Calculated properties

Zr3WN6 [Cmc21], (010) surface, ending in 2 N over N by DFT-r2SCAN => outward relaxation of surface N atoms relative to the slab center -0.29 angstrom
tetragonal Ce-Tl compound Ce$_{5}$Tl$_{3}$ [I4/mcm, no. 140], (1 1 0)-oriented surface, top layer a half layer of Tl, then 2 Ce by DFT-r2SCAN => outward relaxation of surface Tl atoms relative to the slab center -0.81 angstrom
rhombohedral barium gadolinium indium sulfide (Ba$_{3}$GdInS$_{6}$) [R-3c, no. 167], (05-54)-oriented surface, top layer S, then S and S by r2SCAN+rVV10 => outward relaxation of surface S atoms relative to the slab center 0.00 angstrom
thortveitite-type dicalcium diarsenate, (0 0 1)-oriented surface, top layer a half layer of Ca, then 2 O by DFT-r2SCAN => outward relaxation of surface Ca atoms relative to the slab center -1.36 angstrom
Y3Ir2Ge3 [Cmcm], (010) surface, ending in 2 Y over 2 Ge by DFT-r2SCAN => outward relaxation of surface Y atoms relative to the slab center -0.15 angstrom
tetragonal barium lanthanum zinc oxide (BaLa$_{2}$ZnO$_{5}$) [I4/mcm, no. 140], (1 0 2)-oriented surface, top layer La, then O by DFT-r2SCAN => outward relaxation of surface La atoms relative to the slab center -0.08 angstrom
hexagonal Y-Pd-Pt-In compound Y$_{3}$PdPt$_{2}$In$_{3}$ [P-62m, no. 189], (10-10)-oriented surface, top layer a half layer of YPdIn, then In by DFT-r2SCAN => outward relaxation of surface Y atoms relative to the slab center -0.34 angstrom, outward relaxation of surface Pd atoms relative to the slab center -0.23 angstrom, outward relaxation of surface In atoms relative to the slab center 0.13 angstrom
monoclinic hafnium zirconium nitride (HfZr$_{5}$N$_{6}$) [C2/m, no. 12], (1 0 -1)-oriented surface, top layer HfZr$_{5}$N$_{6}$, then HfZr$_{5}$N$_{6}$ by DFT-r2SCAN => outward relaxation of surface N atoms relative to the slab center 0.06 angstrom, outward relaxation of surface Hf atoms relative to the slab center -0.12 angstrom, outward relaxation of surface Zr atoms relative to the slab center -0.12 angstrom
orthorhombic europium cadmium arsenide (Eu$_{2}$CdAs$_{2}$) [Cmc2$_{1}$, no. 36], (0 1 0)-oriented surface, top layer Eu, then As by r2SCAN+rVV10 => outward relaxation of surface Eu atoms relative to the slab center -0.23 angstrom
hexagonal Mg-Au compound Mg$_{3}$Au [P6$_{3}$/mmc, no. 194], (10-10)-oriented surface, top layer a half layer of Mg, then Mg$_{2}$Au by DFT-r2SCAN => outward relaxation of surface Mg atoms relative to the slab center -0.14 angstrom
ScZrAu2Ga2 [P-6m2], (0001) surface, ending in half a plane of Sc over Au by DFT-r2SCAN => outward relaxation of surface Sc atoms relative to the slab center -0.41 angstrom
orthorhombic scandium molybdenum silicide (Sc$_{2}$Mo$_{3}$Si$_{4}$) [Pnma, no. 62], (1 0 0)-oriented surface, top layer a half layer of Sc, then Si, Mo$_{3}$Si$_{2}$, Si, Si, Mo$_{3}$Si$_{2}$, Si, 4 Sc and Si by DFT-r2SCAN => outward relaxation of surface Sc atoms relative to the slab center -0.15 angstrom